Computed values

Compound	Symmetry	Functional	Result
Nb2VC2	C2/m	r²SCAN	unscreened plasma frequency 3.78 eV; Fermi-surface rms average of vF 4.04 ×10⁵ m/s; product of resistivity and mean free path 14.9 ×10⁻¹⁶ Ω m²; lowest plasma frequency ωp 3.36 eV; Drude plasma energy (maximum over directions) 4.24 eV; product of resistivity and electron mean free path along the most favourable axis 12.4 ×10⁻¹⁶ Ω m²
Pd2AsSe	P2_1/c	r²SCAN	unscreened plasma frequency 2.91 eV; Fermi-surface rms average of vF 3.59 ×10⁵ m/s; product of resistivity and mean free path 22.4 ×10⁻¹⁶ Ω m²; lowest plasma frequency ωp 2.30 eV; Drude plasma energy (maximum over directions) 3.69 eV; product of resistivity and electron mean free path along the most favourable axis 14.6 ×10⁻¹⁶ Ω m²
CuZr4Te8	F-43m	r2SCAN+rVV10	unscreened plasma frequency 2.15 eV; Fermi-surface rms average of vF 3.91 ×10⁵ m/s; product of resistivity and mean free path 42.7 ×10⁻¹⁶ Ω m²
Cu6FeSnS8	F-43m	r²SCAN	unscreened plasma frequency 2.35 eV; Fermi-surface rms average of vF 2.73 ×10⁵ m/s; product of resistivity and mean free path 29.0 ×10⁻¹⁶ Ω m²; transport spin polarization 96 %
AsTe2	P-3m1	r2SCAN+rVV10	unscreened plasma frequency 9.22 eV; Fermi-surface rms average of vF 12.7 ×10⁵ m/s; product of resistivity and mean free path 7.60 ×10⁻¹⁶ Ω m²; lowest plasma frequency ωp 8.80 eV; Drude plasma energy (maximum over directions) 10.00 eV; product of resistivity and electron mean free path along the most favourable axis 6.72 ×10⁻¹⁶ Ω m²
TiCrAl	Amm2	r²SCAN	unscreened plasma frequency 1.03 eV; Fermi-surface rms average of vF 0.96 ×10⁵ m/s; product of resistivity and mean free path 47.7 ×10⁻¹⁶ Ω m²; lowest plasma frequency ωp 0.97 eV; Drude plasma energy (maximum over directions) 1.08 eV; product of resistivity and electron mean free path along the most favourable axis 44.1 ×10⁻¹⁶ Ω m²
Mg2Rh5GaB2	P4/mbm	r²SCAN	unscreened plasma frequency 4.11 eV; Fermi-surface rms average of vF 5.61 ×10⁵ m/s; product of resistivity and mean free path 17.1 ×10⁻¹⁶ Ω m²; lowest plasma frequency ωp 3.30 eV; Drude plasma energy (maximum over directions) 5.36 eV; product of resistivity and electron mean free path along the most favourable axis 10.0 ×10⁻¹⁶ Ω m²
La4AuO7	C2/m	r²SCAN	unscreened plasma frequency 2.29 eV; Fermi-surface rms average of vF 9.31 ×10⁵ m/s; product of resistivity and mean free path 86.7 ×10⁻¹⁶ Ω m²; lowest plasma frequency ωp 0.02 eV; Drude plasma energy (maximum over directions) 3.96 eV; product of resistivity and electron mean free path along the most favourable axis 29.0 ×10⁻¹⁶ Ω m²